ZrWSn2Se4S4 (C2/m), 1 + 1 superlattice | DFT (LDA) | formation energy -0.67 eV/atom
GaAlAsP (P-4m2), 2 + 2 superlattice | DFT-PBEsol (remark: doubtful) | mean electron effective mass 0.17 m_e
platinum(IV) selenide (PtSe2), atomically thin sheet, parallel-stacked bilayer, Se on top of Se | r²SCAN+rVV10 | ionization energy 5.77 eV
MoWGe2Si2 (Amm2), 1 + 1 superlattice | DFT (LDA) | density 9.573 g/cm³ | mean distance to the nearest neighbour 2.612 Å | lattice constant a 4.577 Å | lattice constant b 4.580 Å | lattice constant c 7.963 Å | mean distance from W to its 10 nearest neighbours 2.644 Å